First-principles data

We ran GGA-PBEsol on hcp hafnium(101̄0) (No. 194) (film 10.9 angstroms in thickness) and found that its density of states within about 0.2 eV of the Fermi level is 1.282 states/eV per atom.

When HfZr₂CN₂(010) (No. 71) (film 9.2 angstroms in thickness) is calculated with r²SCAN, the density of states within about 0.2 eV of the Fermi level is 0.229 states/eV per atom.

We ran r²SCAN on NbReSi(101̄0) (No. 189) (film 6.0 angstroms in thickness) and found that its density of states within about 0.2 eV of the Fermi level is 0.871 states/eV per atom.

We ran PBE+D3(BJ) on SnPt2Se6 (C2/m) (remark: doubtful) and found that its density of states within about 0.2 eV of the Fermi level is 0.128 states/eV per atom.

When the (11-20) surface of Be2Co4GaGe (R-3m) (3.8 Å film) is calculated with GGA-PBE, the density of states within about 0.2 eV of the Fermi level is 1.539 states/eV per atom.

We ran r2SCAN+D3(BJ) on ZrTiSi₂ (No. 31) and found that its density of states within about 0.2 eV of the Fermi level is 0.262 states/eV per atom.

When a (001) film of MgMnGe (about 13 Å thick) is calculated with GGA-PBE (remark: doubtful), the density of states within about 0.2 eV of the Fermi level is 0.562 states/eV per atom and the spin polarisation near the Fermi level is -35.05 %.

We ran GGA-PBE on tetratantalum hafnium pentacarbide(100) (No. 12) (film 18.3 angstroms in thickness) and found that its density of states within about 0.2 eV of the Fermi level is 0.319 states/eV per atom.

When the (110) surface of IrRhAl2 (P4/mmm) (4.2 Å film) is calculated with optB88-vdW, the density of states within about 0.2 eV of the Fermi level is 0.651 states/eV per atom.

When HfTiC₂ (No. 166) is calculated with GGA-PBE, the density of states within about 0.2 eV of the Fermi level is 0.150 states/eV per atom and the mean Fermi velocity is 5.789 10⁵ m/s.

We ran GGA-PBEsol on MnFeO₂ (No. 141) and found that its density of states within about 0.2 eV of the Fermi level is 0.586 states/eV per atom, its spin polarisation near the Fermi level is -55.32 % and its largest spin moment on one atom is 4.686 μB.

We ran r2SCAN+rVV10 on a thin (100)-oriented layer of titanium monosilicide (approx. thickness 7 Å, V instead of the outermost Ti) and found that its density of states within about 0.2 eV of the Fermi level is 0.832 states/eV per atom, its spin polarisation near the Fermi level is 0.95 % and its largest spin moment on one atom is 1.873 μB.

When Nb₃CN₂ (No. 71) is calculated with GGA-PBEsol, the density of states within about 0.2 eV of the Fermi level is 0.421 states/eV per atom.

When Ba₂PtAuAs₂(112̄0) (No. 187) (film 8.8 angstroms in thickness) is calculated with vdW-DF-cx, the density of states within about 0.2 eV of the Fermi level is 0.583 states/eV per atom.

When IrPd(112̄0) (No. 166) (film 9.5 angstroms in thickness) is calculated with DFT-LDA, the density of states within about 0.2 eV of the Fermi level is 1.621 states/eV per atom.

We ran optB88-vdW on a sheet of TiSnS2Se2 (C2/m) (2 layers) and found that its density of states within about 0.2 eV of the Fermi level is 0.246 states/eV per atom.

When a 2D sheet of niobium diselenide (No. 194) (3-layer stack) is calculated with SCAN, the density of states within about 0.2 eV of the Fermi level is 0.832 states/eV per atom.

We ran GGA-PBEsol on the (110) surface of L10 NiFe (P4/mmm) (7.0 Å film) and found that its density of states within about 0.2 eV of the Fermi level is 1.091 states/eV per atom, its spin polarisation near the Fermi level is -64.36 % and its largest spin moment on one atom is 2.912 μB.

When MoPt2-type VNi₂(010) (film 8.8 angstroms in thickness) is calculated with GGA-PBEsol, the density of states within about 0.2 eV of the Fermi level is 1.255 states/eV per atom.

When a thin (100)-oriented layer of PdNiGe₂ (thickness ≈ 9 Å, indices referred to the ordered cell) is calculated with DFT-LDA, the density of states within about 0.2 eV of the Fermi level is 0.491 states/eV per atom.

We ran r2SCAN+D3(BJ) on Ti₂Te₂P (No. 166) and found that its density of states within about 0.2 eV of the Fermi level is 0.408 states/eV per atom.

When IrCoAl₂(110) (No. 225) (film 4.1 angstroms in thickness) is calculated with GGA-PBEsol, the density of states within about 0.2 eV of the Fermi level is 1.181 states/eV per atom.

We ran GGA-PBEsol on MgCd(110) (No. 51) (film 5.5 angstroms in thickness) (remark: doubtful) and found that its density of states within about 0.2 eV of the Fermi level is 0.419 states/eV per atom.

When PbSn(112̄0) (No. 166) (film 8.5 angstroms in thickness) is calculated with GGA-PBE, the density of states within about 0.2 eV of the Fermi level is 0.375 states/eV per atom.

When the (001) surface of Ti3CuAl2 (P2/m) (20.4 Å film) is calculated with GGA-PBEsol, the density of states within about 0.2 eV of the Fermi level is 1.049 states/eV per atom, the spin polarisation near the Fermi level is 1.69 % and the largest spin moment on one atom is 0.768 μB.

We ran optB88-vdW on NbVC(010) (No. 11) (film 4.5 angstroms in thickness) and found that its density of states within about 0.2 eV of the Fermi level is 0.874 states/eV per atom.

We ran GGA-PBE on CaZrBi₂(112̄0) (No. 166) (film 8.6 angstroms in thickness) and found that its density of states within about 0.2 eV of the Fermi level is 0.301 states/eV per atom.

When iridium oxide(110) (No. 205) (film 5.2 angstroms in thickness) is calculated with r2SCAN+D3(BJ)-ATM (remark: doubtful: the cells may differ in a second way, such as a distortion that only some of them made, so their differences needn't come from the stated change), the density of states within about 0.2 eV of the Fermi level is 0.311 states/eV per atom.

We ran revPBE on the (100) surface of LiFeAs (P4/nmm) (3.8 Å film) and found that its density of states within about 0.2 eV of the Fermi level is 0.543 states/eV per atom, its spin polarisation near the Fermi level is 19.60 % and its largest spin moment on one atom is 2.275 μB.

We ran r²SCAN on the (001) surface of AlCu (Pmmn) (5.2 Å film) and found that its density of states within about 0.2 eV of the Fermi level is 0.311 states/eV per atom.

We ran GGA-PBE on hexagonal molybdenum phosphide(112̄0) (film 9.7 angstroms in thickness) and found that its density of states within about 0.2 eV of the Fermi level is 0.910 states/eV per atom.

We ran GGA-PBE on the (010) surface of Fe5Ni (Cmmm) (18.1 Å film) and found that its density of states within about 0.2 eV of the Fermi level is 1.013 states/eV per atom, its spin polarisation near the Fermi level is -53.91 % and its largest spin moment on one atom is 2.767 μB.